{"formula": "Si", "sg": "Fd-3m", "case": "interstitial Zr at the perfect 60° dislocation, Burgers vector 1/2⟨110⟩, line along ⟨110⟩, glide plane (111), core structure: glide set, with a 5/7 ring and its core atoms paired along the line, one defect per 15.4 Å of line", "xc": "DFT-r2SCAN", "d_min(Zr–X) in bulk, X = any neighboring atom, charge state +1 [Å]": 2.52, "Löwdin charge of Zr in the bulk, charge state +1 [e]": 0.15, "Hirshfeld magnetic moment of Zr in the bulk in charge state +1 [μ_B]": 0.88}